Task: estimate the r2SCAN result for tetragonal PdCo₂V₄Mn (I4/mmm, No. 139) (in the MnFe₄Co₂Pd lattice) (remark: doubtful).
Answer: calculated VBM–CBM gap 0.00 eV

Task: estimate the HSE12s result for orthorhombic Ag₂GeSiTe₄ (Fmm2, No. 42).
Answer: calculated VBM–CBM gap 0.54 eV

As measured, unstrained SiO2 (phase not stated) has a band gap of 9.0 eV (300 K).
Task: estimate the LMBJ result for beta-tridymite SiO₂ (P6₃/mmc, No. 194) (shear strain of +3.6% between the [11̄00] and [0001] directions).
Answer: calculated VBM–CBM gap 9.13 eV

Task: estimate the HSE03+SOC result for hexagonal Al₆Ga₂Ir (P6̄2m, No. 189).
Answer: calculated VBM–CBM gap 0.00 eV

Q: What does HSE06 give for rhombohedral Ru₃Ti₄ (R3̄, No. 148) (in the Ti₄Co₃ lattice)?
A: The calculated VBM–CBM gap is 0.00 eV.

Task: estimate the HSE06 result for trigonal IrLi₂AgH₆ (P3̄m1, No. 164).
Answer: calculated VBM–CBM gap 3.10 eV

Q: What does BLYP+D3 give for In2Al5As4Sb3 (R3m)?
A: The calculated VBM–CBM gap is 0.00 eV.

Task: estimate the MVS result for trigonal Zn₅CdSe₂Te₄ (P3m1, No. 156) (in the MgZn₅Se₂Te₄ lattice).
Answer: calculated VBM–CBM gap 1.67 eV